Simulation summary

Task: estimate the PBEsol result for Cs2ThI2Br4 (C2/m).
Answer: transverse acoustic velocity v_T in polycrystalline form 0.780 km/s and Debye temperature Θ_D from the average sound velocity 76.07 K

Q: What does PBEsol give for Ag2HgSnSTe3 (Cm) (pressurized to 2 GPa)?
A: The volume is 29.0 Å^3/atom.

Q: What does rev-vdW-DF2 give for SiC (Cmmm) (+1.6% biaxial strain in the (001) plane)?
A: The lowest q = 0 optical phonon frequency ν_opt (minus sign if imaginary) is 251.4 cm^-1.

Q: What does r²SCAN give for SiO2 (Ibam)?
A: The static ε_r is 4.4.
In experiments on SiO2 (amorphous, fused quartz), the static permittivity is 3.9 (at 1 MHz).

Task: estimate the rVV10 result for Pb2SeBr2 (R-3m).
Answer: elastic modulus C13 18.08 GPa, elastic modulus C33 30.24 GPa, elastic modulus C44 13.27 GPa and ν_VRH 0.293

Task: estimate the HSE06 result for KTlSSe (I212121).
Answer: calculated E_g (direct) 1.580 eV

Q: What does HSE06+D3(BJ) give for TaPtSe3Te (Cm) (ε_biax = -3.6% in the (100) plane)?
A: The average DOS within approximately ±0.2 eV of the Fermi level is 0.429 states/eV per atom, the energy relative to the unstrained structure is 27.94 meV/atom and the mean in-plane normal stress in the tension-positive convention is -5.785 GPa.

Q: What does HSE06 give for RuNi3Si8 (Pm-3m) (+2.4% biaxial strain in the (001) plane, other dimensions held)?
A: The calculated band-gap energy is 0.00 eV.